compound  system  theory  remark  result
single O vacancy near where Al2O3 meets the In-terminated (001) face of InP  5.8 Å into the amorphous Al2O3 from interface 1, the upper cation-terminated (001) face of InP against Al2O3, at a site bonded to 3 Al  hybrid DFT (HSE06)  one site in one model; one charge is only metastable; a nearby site is lower; a lower state of another sort isn't counted; not converged with the cell's size; a lower structure may be missing; this method missed its lab check  thermodynamic charge transition level ε(+2/+1) referenced to the InP valence band maximum 2.48 eV; distance below the InP CBM of the Fermi level at which charge states +2 and +1 have equal formation energy -1.16 eV; +2/+1 trap level above the valence band edge of amorphous Al2O3 3.93 eV; thermodynamic transition level (+2/+1), energy below the conduction band minimum of amorphous Al2O3 1.51 eV; thermodynamic charge transition level ε(+2/0) referenced to the InP valence band maximum 2.19 eV; distance below the InP CBM of the Fermi level at which charge states +2 and 0 have equal formation energy -0.87 eV
H_i near the HfO2/InP(001) interface with In termination  6.2 Å into the InP from interface 2, the lower cation-terminated (001) face of InP against HfO2, bonded to 1 P at charge +1, bonded to 1 In at charge -1  DFT (r2SCAN)  one site in one model; a metastable level in HSE06; its depth differs with its charge; the same calculation in HSE06 missed its lab check  thermodynamic charge transition level ε(0/-1) referenced to the InP valence band maximum 0.68 eV